Calculations on a surface Mo atom (bonded to O and 10 Mo, and to N of the adsorbate; 1.1 Å below the adsorbate-free surface's top heavy atom; one of 2 alike) beside intact adsorbed Zr(NMe2)4 on Mo(110)-(2×1) with 0.5 ML of O in threefold hollow sites (areal coverage of 0.89 per square nanometer) with PBEsol ΔSCF on r²SCAN+rVV10 geometries (remark: its lab check passed, but had no case like this; partly dissociated, with a bond stretched by over 18%) yield a core-level Mo 3d5/2 binding energy (from the Fermi level, calibrated to one measured line) of 228.13 eV and a core-level Mo 3d5/2 binding-energy shift (relative to the substrate's own line) of 0.24 eV.